DFT results

[DFT-PBEsol] rhombohedral Al₆GaP₄As₃ [R3m], +0.8% equibiaxial strain in (0001): direction-averaged hole mass mh (harmonic mean) = 0.284 m_0, strain energy Es = 1.447 meV atom⁻¹, average in-plane normal stress (+ tensile, − compressive) = 1.369 GPa
[DFT-HSE06] trigonal CSe₂ (carbon diselenide) [P-3m1] (remark: doubtful: it includes the strain energy of another functional's geometry): total energy with respect to the P42/mnm structure = 877.7 meV atom⁻¹
[r2SCANh] triclinic C₁₄H₆Br₂O₂ [P-1], at 6 GPa: calculated smallest valence-to-conduction band gap at the same k-point = 1.642 eV
[LDA+U] orthorhombic VHf₂NbO₈ [Cmm2]: highest spin magnetic moment among all atomic sites = 1.825 Bohr magnetons
[DFT-PBEsol] Cs2AgBiCl6 double perovskite [Fm-3m], -2.25% biaxial strain in the (001) plane, other dimensions held: direction-averaged hole mass mh (harmonic mean) = 0.348 m_0, strain energy Es = 8.155 meV atom⁻¹, average in-plane normal stress (+ tensile, − compressive) = -1.933 GPa
[r2SCAN+rVV10] C12H36Cl12O6S6Tc3 [P-1], at 3 GPa: lowest optical phonon frequency at Γ (imaginary shown as negative) = 41.65 cm⁻¹
[DFT-HSE06] Au2CdSiSeTe3 [P1]: calculated VBM–CBM gap = 1.19 eV
[v2-sregTM] tetragonal MnMo₇ [P4/mmm], +1.6% equibiaxial strain in (100): calculated VBM–CBM gap = 0.00 eV
[DFT-PBEsol] tetragonal Cr₈Ir [I4/mmm]: V/N = 11.6 A^3/atom
[r2SCAN+SOC] hexagonal MoN (molybdenum mononitride) [P6₃/mmc], uniaxial ε_[1-100] = +2.4%, ε⊥ = 0: density of electronic states g(E) within roughly 0.2 eV on either side of the Fermi level = 0.374 states/eV per atom, strain energy Es = 10.80 meV atom⁻¹, uniaxial stress σ (positive in tension) = 14.15 GPa
[PBEsol+DMFT] rhombohedral RuZrWN₂ [R3m]: calculated VBM–CBM gap = 0.00 eV
[rVV10] triclinic C₄H₁₂F₄O₂Se₂Sn₂ [P-1]: V/N = 11.9 A^3/atom